Calculated properties

r2SCAN with HSE06 band edges run on SrV2O6 (C2/m), W on V's site (remark: further charges may be stable; The perfect crystal gains by a distortion that a defect or a carrier set off in another calculation, so it is probably unstable at 0 K, and these numbers are for the undistorted form) finished: number of singly occupied orbitals in the +1 charge state = 0.00, number of singly occupied orbitals in the 0 charge state = 1
r2SCAN+rVV10 run on Cd0.65Zn0.35SnAs2 (I-42d, No. 122), substitutionally disordered alloy finished: formation enthalpy = -0.20 eV atom⁻¹
r2SCAN+U run on trigonal Fe3Ca3SbSi2O14(10-10) surface (P321, No. 150), outermost layer O, subsurface Ca finished: computed E_gap at the surface = 1.99 eV
r²SCAN run on orthorhombic Ni4Sr3Ge4(010) surface (Immm, No. 71), outermost layer Ni4Sr3Ge4, subsurface Ni4Sr3Ge4 finished: isotropic part of the surface stress tensor (positive for tension) = 0.6 N/m